First-principles data

Crystal, Symmetry, System, Theory, Remark, Result
Si-I, -, "(Ni_i–Zn_Si) defect complex, charge 0, spin 1, about C3v symmetry, nucleus: Si with 4 Si at 2.36 Å, 5.99 Å from the atom with the most spin, mean of 6 alike", PBEsol on HSE06 geometries, the ground state is unsure, site spin magnetisation (Voronoi-cell integration) 0.025 electrons
hydroxylated wz-ZnO(0001) (5.6 μ-OH nm⁻²), -, "Hf atom (bonded to 4 N, and to 2 O of the surface) of intact adsorbed Hf(NMe2)4, adsorbed at an areal density of 0.92/nm²", HSE06 ΔSCF on r²SCAN+rVV10 geometries, "its lab check passed, but had no case like this; the slab has an unscreened polarization field; the slab's own field lowers the top's lines by roughly 0.2 eV against the substrate's; its calibration, in a metal, may not carry over; a bond of the surface opens; less sure for a transition metal in a compound", BE(Hf 4f7/2) relative to E_vac of the surface prior to adsorption (single-line experimental calibration) 18.49 eV
gaseous NiF(dmap), -, name: (1-dimethylamino-2-propoxo)fluoronickel, G0W0@ωB97X-D3(BJ)//ωB97X-D3(BJ), not checked against measurements, "binding energy of occupied level 7, counted from the highest, with levels of like energy grouped 10.5 eV; binding energy of occupied level 8, counted from the highest, with levels of like energy grouped 10.8 eV; binding energy of occupied level 9, counted from the highest, with levels of like energy grouped 11.3 eV; binding energy of occupied level 10, counted from the highest, with levels of like energy grouped 11.8 eV; binding energy of occupied level 11, counted from the highest, with levels of like energy grouped 12.0 eV; binding energy of occupied level 12, counted from the highest, with levels of like energy grouped 12.4 eV"
4H-SiC, -, "(V_Si–Sc_Si) defect complex, both defects at cubic (k) sites of the Si sublattice, net magnetic moment 1 μB when the charge is 0 and 2 μB when it is -1", HSE06, the same atoms are lower as another defect; the spin is unsure; may be a broken-symmetry spin state; such values missed their lab check, 0 K emission peak width (FWHM) for capture of a CBM electron by the 0 charge state 0.35 eV; luminescence band width at 0 K for capture of a hole by the defect with charge -1 0.41 eV
"(Ca, Ge) co-doped layered hexagonal GaN with 4.17% Ca and 4.17% Ge on the cation sites, layers held flat", -, "zero external stress, random alloy modelled by one Ga44Ca2Ge2N48 SQS", LDA, not checked against measurements, total energy relative to the wurtzite structure 454.0 meV per formula unit
outward diffusion of H at the Si/Ti-terminated TiSi(210) surface, -, "axes b < c < a, the most weakly bound atom of an adsorbed layer of 10.3 H atoms/nm² (10 per cell), with the others left on the surface, from its most stable site 2.15 to 4.3 Å deep to that up to 2.15 Å deep, no tunneling", rev-vdW-DF2 + harmonic transition-state theory, not checked against measurements; the saddle leads to a state with another adatom moved, log₁₀[k(200 °C)/s⁻¹] 4.7; log₁₀[k(300 °C)/s⁻¹] 6.2; log₁₀[k(400 °C)/s⁻¹] 7.3
clean Mo(110), -, "band of the Mo-O stretch of O bonded to C and three Mo (mixed with the skeletal bend at Mo bonded to 10 Mo and O; the lower in wavenumber of 2 such; one mode per cell) at the reacting site before the step OMe* + H* → MeOH (earlier: MeOH dissociates at a bond to H), A_cell = 1.1 nm²", r²SCAN+rVV10, -, mean internuclear distance r of the bonds taking part in the stretch 2.218 Å; Cartesian interatomic force constant along the bond 4.2 eV/Å²; share of the assigned vibration in the band 51 %
TiTaN2, I41/amd, "interstitial Pt, an ordered alloy", RPBE on r²SCAN geometries, not checked against measurements; it pushes an atom of N off its site, E_sol(Pt) vs. bulk Pt 8.49 eV
[Co(H3SiO4)2(H2O)4]+ in aqueous media, -, "octahedral, singlet, ligand bound by 2 O, protonated at O ×6; ligand, in any protonation state: silicate", ωB97M-V/SMD//B3LYP-D4 with no outer waters, -, IAO charge on Co 1.50 e; average net charge per H3SiO4 ligand from IAO population analysis -0.59 e; average IAO charge per water ligand 0.17 e; charge of the most positive hydrogen atom in the intrinsic atomic orbital basis 0.446 e
zinc-blende GaAs, -, "(N_As–Mg_Ga) defect complex, charge -1, C3v symmetry, local vibrational mode: the highest of 3, 2-fold degenerate", r²SCAN, -, "harmonic frequency 489 1/cm; ω_harm (64-site cell, 1 k-point) 483 1/cm; harmonic vibrational frequency with the defect's ¹⁴N replaced by ¹⁵N 473 1/cm"
zinc-blende GaP, -, "point defect As_Ga, charge +2, atom: P with 1 As at 2.35 Å and 3 Ga at 2.42 Å, 2.4 Å from the defect", HSE06 ΔSCF on r²SCAN geometries, "such values missed their lab check, which had only other elements; metastable, as the same atoms form a lower defect; one k-point can split like atoms by about 0.3 eV", binding-energy shift of the P 2p photoemission peak from its position in the defect-free material 1.43 eV
"hydroxylated hexagonal La2O3(0001), with 10.0 OH per nm²", -, "reaction O-H* + HfCp(NMe2)3 → O-Hf(C5H5)(NMe2)2* + HNMe2 (first ligand exchange), lateral cell size 1.20 nm²", r²SCAN+rVV10, this method missed its lab check on barriers, "barrier height ΔE‡ referenced to the adsorbed reactant state 0.30 eV; E(TS) − E(separated reactants) -1.15 eV; E(TS) − E(adsorbed products) 0.81 eV; overall barrier height including desorption, max(Ej − Ei) over all states i and later states j 0.30 eV"